Computed values

Crystal; Symmetry; System; Theory; Result
Ca2FeNpO6; P-1; -; r2SCAN+U; electron effective mass m* 7.20 m0
CaSc4Ir5; P4/mmm; -; DFT-r2SCAN; theoretical E_gap 0.0 eV
Ba3PdPt; C2/m; -; DFT-r2SCAN; "Im ε_inter at ħω = 0.5 eV 34; Im ε_inter at ħω = 0.75 eV 22; Im ε_inter at ħω = 1 eV 19; Im ε_inter at ħω = 1.25 eV 14; Im ε_inter at ħω = 1.5 eV 11; Im ε_inter at ħω = 2 eV 9.1"
GdThPd2; Amm2; 155Gd nuclear gamma resonance (NGR) spectrum; DFT-r2SCAN; "Gd isomer shift relative to the SmPd3 source 0.13 mm/s; Gd quadrupole interaction eQV_zz -1.70 mm/s; EFG V_zz (Gd) -3.85 ×10²¹ V/m²; Gd quadrupolar asymmetry parameter η_Q 0.07"
CsNaFe9(PO4)6F2; P-1; -; DFT-HSE06; theoretical E_gap 3.5 eV
Y3Pd12Sb; P4/mmm; -; DFT-r2SCAN; V/N 17 A^3/atom
FeIrCuGa; F-43m; -; DFT-r2SCAN; "unscreened Drude plasma frequency ħω_p 5.30 eV; first (lowest) plasmon energy 15.59 eV; −ε_1/ε_2 at 633 nm 0.06; opaque-surface solar absorptance α_sol 44 %; visible light transmittance of a 10 nm film 33 %; absorptive part ε_2 of the interband dielectric function averaged from 800 to 2500 nm 23"
Ca2NiPaO6; C2/m; -; r2SCAN+U; "energy above hull (E_hull) 118 meV atom⁻¹; calculated density 6.02 g/cm³; E_form (SOC) -2.945 eV atom⁻¹"
ordered Ba0.5Sr0.5F; R-3m; -; DFT-r2SCAN; "Sr–F nearest-neighbor distance 2.43 Å; Ba–F nearest-neighbor distance 2.72 Å"
Li2AgCaF8; C2/m; -; r2SCAN shifted to the HSE06 gap; "index of refraction at 589 nm along a principal axis tilted 4° from a 1.92; RI at 589 nm (along b) 1.99; refractive index (589 nm, nearly ⊥ ab plane) 2.14"
Mg2IrCu; Fm-3m; -; DFT-r2SCAN; "shear modulus 30.4 GPa; elastic modulus 83.8 GPa; negative ratio of transverse to axial strain 0.38; calculated density 8.53 g/cm³; bulk modulus B 115 GPa; universal elastic anisotropy index 34"
KEuZnTe3; Cmcm; -; DFT-HSE06; theoretical E_gap 0.0 eV